With r²SCAN+U, we obtain for SrAg₃Mn₄O₁₂ (Im-3, #204) a plasma frequency of 2.90 eV, a rms Fermi velocity of 4.23 ×10⁵ m/s, a resistivity times mean free path of 27.1 ×10⁻¹⁶ Ω m² and a spin polarisation of current of 91 %.
With r²SCAN, we obtain for CaNiCu11 (C2/m) a plasma frequency of 5.49 eV, a rms Fermi velocity of 6.37 ×10⁵ m/s, a resistivity times mean free path of 10.9 ×10⁻¹⁶ Ω m², a lowest plasma frequency of 5.28 eV, a highest plasma frequency of 5.68 eV and a resistivity times mean free path along best axis of 10.1 ×10⁻¹⁶ Ω m².
With r²SCAN+rVV10, we obtain for monoclinic VTe₂ (C2/m, #12) a plasma frequency of 2.51 eV, a rms Fermi velocity of 3.46 ×10⁵ m/s, a resistivity times mean free path of 33.6 ×10⁻¹⁶ Ω m², a lowest plasma frequency of 1.97 eV, a highest plasma frequency of 3.12 eV and a resistivity times mean free path along best axis of 21.9 ×10⁻¹⁶ Ω m².
With r²SCAN, we obtain for ScTi₂TaN₄ (P2/m, #10) a plasma frequency of 6.62 eV, a rms Fermi velocity of 6.71 ×10⁵ m/s, a resistivity times mean free path of 7.87 ×10⁻¹⁶ Ω m², a lowest plasma frequency of 6.18 eV, a highest plasma frequency of 7.01 eV and a resistivity times mean free path along best axis of 7.22 ×10⁻¹⁶ Ω m².
With r²SCAN+rVV10, we obtain for CdBi₂ (I4/mmm, #139) a plasma frequency of 6.95 eV, a rms Fermi velocity of 11.1 ×10⁵ m/s, a resistivity times mean free path of 11.9 ×10⁻¹⁶ Ω m², a lowest plasma frequency of 6.11 eV, a highest plasma frequency of 7.34 eV and a resistivity times mean free path along best axis of 10.8 ×10⁻¹⁶ Ω m².
With r²SCAN, we obtain for Ti2Rh2Zn (Immm) a plasma frequency of 4.02 eV, a rms Fermi velocity of 3.64 ×10⁵ m/s, a resistivity times mean free path of 12.2 ×10⁻¹⁶ Ω m², a lowest plasma frequency of 3.38 eV, a highest plasma frequency of 4.41 eV and a resistivity times mean free path along best axis of 10.4 ×10⁻¹⁶ Ω m².
With r²SCAN, we obtain for Sc4Ga5Si2 (P2/m) a plasma frequency of 3.65 eV, a rms Fermi velocity of 4.52 ×10⁵ m/s, a resistivity times mean free path of 17.8 ×10⁻¹⁶ Ω m², a lowest plasma frequency of 3.25 eV, a highest plasma frequency of 4.07 eV and a resistivity times mean free path along best axis of 14.8 ×10⁻¹⁶ Ω m².
With r²SCAN, we obtain for Sc2Co2In (Cmmm) a plasma frequency of 4.13 eV, a rms Fermi velocity of 5.39 ×10⁵ m/s, a resistivity times mean free path of 16.5 ×10⁻¹⁶ Ω m², a lowest plasma frequency of 2.67 eV, a highest plasma frequency of 4.81 eV and a resistivity times mean free path along best axis of 13.0 ×10⁻¹⁶ Ω m².
Calculations on AgCrTaS₄ (Imma, #74) with r²SCAN yield a plasma frequency of 2.47 eV, a rms Fermi velocity of 3.57 ×10⁵ m/s, a resistivity times mean free path of 30.7 ×10⁻¹⁶ Ω m², a lowest plasma frequency of 1.88 eV, a highest plasma frequency of 3.22 eV and a resistivity times mean free path along best axis of 20.2 ×10⁻¹⁶ Ω m².
With r²SCAN, we obtain for CrP2 (C2/m) a plasma frequency of 2.20 eV, a rms Fermi velocity of 3.40 ×10⁵ m/s, a resistivity times mean free path of 36.6 ×10⁻¹⁶ Ω m², a lowest plasma frequency of 1.51 eV, a highest plasma frequency of 3.03 eV and a resistivity times mean free path along best axis of 20.4 ×10⁻¹⁶ Ω m².
Calculations on YMg₂GeN (P4/mmm, #123) with r²SCAN yield a plasma frequency of 0.93 eV, a rms Fermi velocity of 4.31 ×10⁵ m/s, a resistivity times mean free path of 276 ×10⁻¹⁶ Ω m², a lowest plasma frequency of 0.30 eV, a highest plasma frequency of 1.12 eV and a resistivity times mean free path along best axis of 196 ×10⁻¹⁶ Ω m².
Calculations on ScAgAu₃ (Cm, #8) with r²SCAN yield a plasma frequency of 4.50 eV, a rms Fermi velocity of 6.74 ×10⁵ m/s, a resistivity times mean free path of 17.4 ×10⁻¹⁶ Ω m², a lowest plasma frequency of 4.42 eV, a highest plasma frequency of 4.61 eV and a resistivity times mean free path along best axis of 16.7 ×10⁻¹⁶ Ω m².
With r²SCAN, we obtain for MgPd₂Sn (P4/mmm, #123) a plasma frequency of 7.33 eV, a rms Fermi velocity of 10.6 ×10⁵ m/s, a resistivity times mean free path of 9.95 ×10⁻¹⁶ Ω m², a lowest plasma frequency of 7.06 eV, a highest plasma frequency of 7.83 eV and a resistivity times mean free path along best axis of 9.12 ×10⁻¹⁶ Ω m².
With r²SCAN, we obtain for Mo3Cr (Cmmm) a plasma frequency of 5.12 eV, a rms Fermi velocity of 6.80 ×10⁵ m/s, a resistivity times mean free path of 13.6 ×10⁻¹⁶ Ω m², a lowest plasma frequency of 4.48 eV, a highest plasma frequency of 5.44 eV and a resistivity times mean free path along best axis of 11.7 ×10⁻¹⁶ Ω m².
With r²SCAN, we obtain for Co₆Al₁₉ (C2/m, #12) a plasma frequency of 2.54 eV, a rms Fermi velocity of 3.59 ×10⁵ m/s, a resistivity times mean free path of 29.5 ×10⁻¹⁶ Ω m², a lowest plasma frequency of 1.95 eV, a highest plasma frequency of 3.28 eV and a resistivity times mean free path along best axis of 19.1 ×10⁻¹⁶ Ω m².
With r²SCAN, we obtain for HfTiMoCu (F-43m) a plasma frequency of 4.55 eV, a rms Fermi velocity of 4.25 ×10⁵ m/s and a resistivity times mean free path of 10.2 ×10⁻¹⁶ Ω m².
With r²SCAN, we obtain for CaTcIrSi₂ (I-4m2, #119) a plasma frequency of 2.58 eV, a rms Fermi velocity of 3.86 ×10⁵ m/s, a resistivity times mean free path of 30.3 ×10⁻¹⁶ Ω m², a lowest plasma frequency of 1.29 eV, a highest plasma frequency of 3.03 eV and a resistivity times mean free path along best axis of 22.5 ×10⁻¹⁶ Ω m².
Calculations on Mg₅NiPt₄ (P4/mmm, #123) with r²SCAN yield a plasma frequency of 6.64 eV, a rms Fermi velocity of 11.0 ×10⁵ m/s, a resistivity times mean free path of 12.9 ×10⁻¹⁶ Ω m², a lowest plasma frequency of 6.36 eV, a highest plasma frequency of 7.16 eV and a resistivity times mean free path along best axis of 10.9 ×10⁻¹⁶ Ω m².
With r²SCAN, we obtain for Sc3As2P (P-3m1) a plasma frequency of 2.68 eV, a rms Fermi velocity of 7.13 ×10⁵ m/s, a resistivity times mean free path of 49.6 ×10⁻¹⁶ Ω m², a lowest plasma frequency of 2.67 eV, a highest plasma frequency of 2.68 eV and a resistivity times mean free path along best axis of 49.4 ×10⁻¹⁶ Ω m².
Calculations on Mg₂MoPt₉ (P4/mmm, #123) with r²SCAN yield a plasma frequency of 3.76 eV, a rms Fermi velocity of 3.36 ×10⁵ m/s, a resistivity times mean free path of 13.1 ×10⁻¹⁶ Ω m², a lowest plasma frequency of 2.55 eV, a highest plasma frequency of 4.24 eV and a resistivity times mean free path along best axis of 10.5 ×10⁻¹⁶ Ω m².
Calculations on CaAg₂P₂ (I4/mmm, #139) with r²SCAN yield a plasma frequency of 3.28 eV, a rms Fermi velocity of 4.32 ×10⁵ m/s, a resistivity times mean free path of 22.3 ×10⁻¹⁶ Ω m², a lowest plasma frequency of 2.82 eV, a highest plasma frequency of 4.06 eV and a resistivity times mean free path along best axis of 13.0 ×10⁻¹⁶ Ω m².
Calculations on La₄CuAu (Pnma, #62) with r²SCAN yield a plasma frequency of 2.05 eV, a rms Fermi velocity of 2.16 ×10⁵ m/s, a resistivity times mean free path of 28.5 ×10⁻¹⁶ Ω m², a lowest plasma frequency of 1.15 eV, a highest plasma frequency of 2.65 eV and a resistivity times mean free path along best axis of 18.5 ×10⁻¹⁶ Ω m².
With r²SCAN, we obtain for La₂RhPtIn₄ (Amm2, #38) a plasma frequency of 3.23 eV, a rms Fermi velocity of 4.11 ×10⁵ m/s, a resistivity times mean free path of 21.3 ×10⁻¹⁶ Ω m², a lowest plasma frequency of 3.01 eV, a highest plasma frequency of 3.43 eV and a resistivity times mean free path along best axis of 20.0 ×10⁻¹⁶ Ω m².
Calculations on ScNb₄Te₈ (P6₃/mmc, #194) with r²SCAN+rVV10 yield a plasma frequency of 1.64 eV, a rms Fermi velocity of 2.57 ×10⁵ m/s, a resistivity times mean free path of 50.8 ×10⁻¹⁶ Ω m², a lowest plasma frequency of 1.27 eV, a highest plasma frequency of 1.79 eV and a resistivity times mean free path along best axis of 41.4 ×10⁻¹⁶ Ω m².